Calculated properties

Nb_Mo in trigonal Mo2Se3S (space group P3m1) (site 1a at 0 0 0) was studied in r2SCAN+rVV10 with HSE06 band edges, where its acceptor level (0/-1) above Ev equals 0.09 eV and its acceptor level (0/-1) below Ec equals 1.13 eV.
Within r²SCAN, the (10-11) surface plane of trigonal MgRu2O6 (space group P321) (top layer Ru, then RuO3 and, on the other side, top layer RuO3, then 3 O) is found to have a mean surface energy γ of 1.36 J/m² and a half the trace of the mean surface stress tensor (tensile positive) of -1.7 N/m.
The (001) surface of Ba3Hf2O7 (space group I4/mmm) (ending in O over Ba) was studied in r²SCAN, where its vertical relaxation of surface oxygen (negative towards the centre of the slab) equals -0.02 Å.
The (100) surface plane of monoclinic NdCrOSe2 (space group C2/m) (top layer Se, then O) was studied in r²SCAN, where its work function equals 5.4 eV.